- C42H22N8O2 in C2, No. 5: r²SCAN+rVV10 electron density of states mass 2.9 m_e, effective density of conduction states at 300 K 1.3e+20 per cm³, distance to the next conduction band 0.06 eV, hole density of states mass 11 m_e, effective density of valence states at 300 K 9.6e+20 per cm³, distance to the next valence band 0.28 eV
- AsPSe4 in C2/c: r²SCAN with spin–orbit coupling r2SCAN gap with the coupling 1.01 eV
- Zn2Cu5Sc in P4/mmm, No. 123: DFT (r2SCAN) electrons per atom (filled shells, Sc 3d) 2.2, band centre from the Fermi level (filled shells, Sc 3d) -2.28 eV, electrons per atom (filled shells, Cu 3d) 9.8, band centre from the Fermi level (filled shells, Cu 3d) -3.21 eV, electrons per atom (filled shells, Zn 3d) 10, band centre from the Fermi level (filled shells, Zn 3d) -7.43 eV
- FeHg3O2F6 in R-3m, No. 166: r²SCAN+U+rVV10 shear modulus 22.8 GPa, Young's modulus 62.7 GPa, Poisson ratio 0.37, density 8.17 g/cm³, hydrostatic bulk modulus 80.0 GPa, universal anisotropy index 1.3
- RhSF in P21/c: DFT (r2SCAN) electron density of states mass 4.2 m_e, effective density of conduction states at 300 K 2.2e+20 per cm³, distance to the next conduction band 0.06 eV, hole mass 2.6 m_e, hole density of states mass 5.6 m_e, effective density of valence states at 300 K 3.3e+20 per cm³
- C4H4Al2Br6N2 in P21/c, No. 14: r²SCAN+rVV10 energy above hull 149 meV/atom, cohesive energy 4.28 eV/atom, density 2.82 g/cm³
- ScPd2Si2 in I4/mmm: DFT (r2SCAN) bulk modulus 148 GPa
- Zn3Pt4Sc in I4/mmm, No. 139: DFT (r2SCAN) energy of formation -0.9 eV/atom